DFT results

Within PBEsol, YNi4GaAl2 (R-3m) is found to have a D(E) averaged from about 0.2 eV below to about 0.2 eV above E_F of 0.429 states/eV per atom, a VRH shear modulus G of 59.08 GPa, a VRH-averaged elastic modulus E of 153.6 GPa, an elastic stiffness coefficient c11 of 235.1 GPa, an elastic stiffness coefficient c12 of 107.3 GPa and an elastic stiffness coefficient c13 of 84.06 GPa.

A (0001) slab of trigonal Sc6Sn2O (P-3m1, #164) (15.3 Å film) was studied in r2SCAN+D3(BJ)-ATM, where its D(E) averaged from about 0.2 eV below to about 0.2 eV above E_F equals 1.179 states/eV per atom.

Within SCAN+rVV10, a (010) slab of orthorhombic YbPtGe (Pnma, #62) (4.4 Å film) is found to have a D(E) averaged from about 0.2 eV below to about 0.2 eV above E_F of 0.544 states/eV per atom.

Within r²SCAN, a (100)-oriented film of Tc2P3 (about 10 Å thick, with Sb for the outermost P) is found to have a D(E) averaged from about 0.2 eV below to about 0.2 eV above E_F of 0.485 states/eV per atom.

A (110) slab of tetragonal HfZr2Ag (P4/mmm, #123) (8.9 Å film) was studied in r²SCAN, where its D(E) averaged from about 0.2 eV below to about 0.2 eV above E_F equals 1.146 states/eV per atom.

A (101) slab of tetragonal Ir2Rh (P4/mmm, #123) (10.5 Å film) was studied in rev-vdW-DF2, where its D(E) averaged from about 0.2 eV below to about 0.2 eV above E_F equals 1.191 states/eV per atom.

Within HSE06, the (100) surface of LuPb2 (I4/mmm) (5.8 Å film) is found to have a D(E) averaged from about 0.2 eV below to about 0.2 eV above E_F of 0.727 states/eV per atom.

A (100) film of Ba3Al2Sn2 (about 11 Å thick) was studied in HSE06, where its D(E) averaged from about 0.2 eV below to about 0.2 eV above E_F equals 0.675 states/eV per atom.